Formula, Space group, Method, Result
Na3Bi2UTe6, #12, HSE06, calculated electronic band gap 1.6 eV
Cr3Pd12In, #123, r2SCAN, Bader partial charge averaged over Cr sites 1.03 e; Bader partial charge averaged over Pd sites -0.33 e; Bader partial charge averaged over In sites 0.84 e
Zr4PtGa3, #25, r2SCAN, elastic constant C11 172 GPa; elastic constant C12 136 GPa; elastic constant C13 73.0 GPa; elastic constant C22 199 GPa; elastic constant C23 76.3 GPa; elastic constant C33 264 GPa
Ag2ThBr8, #12, r2SCAN+rVV10, atomic volume 34 Å3/atom
Eu2Si5N8, #31, r2SCAN, Eu 5d electron count per atom (filled states) 0.9; occupied Eu 5d band centre relative to the VBM -4.66 eV; Eu 4f electron count per atom (filled states) 6.9; occupied Eu 4f band centre relative to the VBM -0.21 eV; Si 3p electron count per atom (filled states) 1.1; occupied Si 3p band centre relative to the VBM -7.62 eV
TaNbPt2, Cmmm, r2SCAN, shortest Nb–Nb bond length 2.80 Å; shortest Pt–Pt bond length 2.80 Å; shortest Ta–Ta bond length 2.80 Å
YAgIn2, #139, r2SCAN, "ε″ (interband, 3 eV) 11; ε″ (interband, 5 eV) 6.3"
TlAsS2O8, #148, r2SCAN shifted to the HSE06 gap, direct-transition absorption onset at α = 1 × 10⁴ cm⁻¹ 5.28 eV; calculated absorption onset relative to the band gap 0.03 eV; direct-transition absorption onset at α = 10 × 10⁴ cm⁻¹ 5.41 eV; coefficient of direct absorption for 589 nm light 0.00 per μm; theoretical maximum power conversion efficiency of a 0.5 μm thick solar cell from direct absorption 0.0 %
Fe4P3, #12, r2SCAN, highest spin moment in any atom-centred sphere 2.42 Bohr magnetons
CaTa2Rh3, P4/mmm, r2SCAN, DOS at the Fermi level 0.89 per eV per atom
WRhIr2, #40, r2SCAN, absorption cross section per unit volume of a small sphere in water from 400 to 700 nm 5.9 μm²/μm³; absorption cross section per unit volume of a small sphere in water from 700 to 1350 nm 3.3 μm²/μm³
BaSrInGa, Amm2, r2SCAN, "ε″ (interband, 3 eV) 6.8; ε″ (interband, 5 eV) 4.5"
SrMg2NiF8, #65, r2SCAN+U, bulk modulus B_0 93 GPa
VCoGe, #62, r2SCAN, Ge 4p electron count per atom (filled states) 3.2; centroid of the occupied Ge 4p PDOS (E_F = 0) -3.85 eV
TlAgNpBr6, P-31c, r2SCAN+U, μ_0M_s 0.11 T
TlHgSbS3, #11, r2SCAN+SOC, r2SCAN gap with SOC 1.10 eV